Calculated properties

r²SCAN+rVV10 run on triclinic C₂₂H₂₀N₂O₃ [No. 1] finished: modulus of rigidity = 4.4 GPa, tensile modulus = 11.8 GPa, ν = 0.34, density = 1.37 g/cc, K = 11.9 GPa, A^U = 2.8
r²SCAN+rVV10 run on C12H14ClNO2S [P-1] finished: density of states effective mass for electrons = 7.0 m_0, effective density of states for electrons at T = 300 K = 4.7e+20 cm⁻³, ΔE to next CB = 0.12 eV, effective mass of a hole (m*_h) = 16 m_0, effective hole mass for density of states calculations = 12 m_0, effective DOS N_v (T = 300 K) = 1e+21 cm⁻³